Simulation summary

r2SCAN predicts that MnRhTe4 [P2/m] has a density of 7.26 g/cm³, an energy above competing phases of 69 meV/atom, a cohesive energy of 3.33 eV/atom and a states at Fermi level of 0.59 per eV per atom.
r²SCAN+rVV10 predicts that Sr2PaN3 [C2/m] has a density of 7.21 g/cm³, an energy above competing phases of -109 meV/atom and a cohesive energy of 5.71 eV/atom.
r²SCAN+rVV10 gives hexagonal CuZn<sub>3</sub>Al<sub>2</sub> [P6<sub>3</sub>/mmc, no. 194] a density of 6.15 g/cm³, a cohesive energy of 2.80 eV/atom and a states at Fermi level of 0.275 per eV per atom.
r2SCAN predicts that orthorhombic Ir<sub>6</sub>ZnGa<sub>2</sub>Al<sub>3</sub> [Immm, no. 71] has a density of 14.72 g/cm³, an energy above competing phases of 5 meV/atom, a cohesive energy of 5.80 eV/atom and a states at Fermi level of 0.11 per eV per atom.
r2SCAN predicts that AlMo4N6 [P-31m] has a density of 7.44 g/cm³ and a cohesive energy of 5.71 eV/atom.
r²SCAN+rVV10 predicts that cubic Hf<sub>3</sub>Ni<sub>3</sub>As<sub>4</sub> [I-43d, no. 220] has a density of 10.72 g/cm³, an energy above competing phases of -17 meV/atom and a cohesive energy of 5.58 eV/atom.
r2SCAN predicts that trigonal ScGe<sub>5</sub>Nb<sub>18</sub>S<sub>36</sub> [P321, no. 150] has a density of 4.53 g/cm³, an energy above competing phases of 26 meV/atom, a cohesive energy of 5.27 eV/atom and a states at Fermi level of 0.31 per eV per atom.
r2SCAN gives trigonal CsSrHf<sub>6</sub>N<sub>9</sub> [P312, no. 149] a density of 9.29 g/cm³, an energy above competing phases of 39 meV/atom and a cohesive energy of 6.59 eV/atom.
r²SCAN+D4 predicts that Li3Ag14IBr18 [Cm] has a density of 5.02 g/cm³ and an energy above competing phases of 77 meV/atom.
r2SCAN gives Zr13Pd10Cu3Sn13 [P1] a density of 8.04 g/cm³, an energy above competing phases of 28 meV/atom, a cohesive energy of 5.07 eV/atom and a states at Fermi level of 0.23 per eV per atom.
r²SCAN+D4 gives trigonal Cu<sub>8</sub>AlTa<sub>21</sub>Se<sub>43</sub> [P3, no. 143] a density of 7.47 g/cm³, an energy above competing phases of 59 meV/atom and a states at Fermi level of 0.33 per eV per atom.
r2SCAN predicts that monoclinic Sc<sub>6</sub>As<sub>5</sub>Te [C2/m, no. 12] has a density of 5.02 g/cm³, an energy above competing phases of 14 meV/atom, a cohesive energy of 4.97 eV/atom and a states at Fermi level of 0.20 per eV per atom.
r2SCAN predicts that Li4CaSi2S2 [P-3m1] has a density of 1.94 g/cm³, an energy above competing phases of 49 meV/atom and a cohesive energy of 3.73 eV/atom.
r2SCAN predicts that ZnGeO<sub>3</sub> ilmenite has a density of 6.25 g/cm³, an energy above competing phases of 16 meV/atom and a cohesive energy of 4.50 eV/atom.
r²SCAN+rVV10 gives tetragonal VTe<sub>4</sub> [P4/mcc, no. 124] a density of 6.32 g/cm³, an energy above competing phases of 88 meV/atom and a cohesive energy of 3.20 eV/atom.
r2SCAN predicts that triclinic Gd<sub>16</sub>Si<sub>8</sub>O<sub>39</sub> [P1, no. 1] has a density of 6.75 g/cm³, an energy above competing phases of 11 meV/atom and a cohesive energy of 6.91 eV/atom.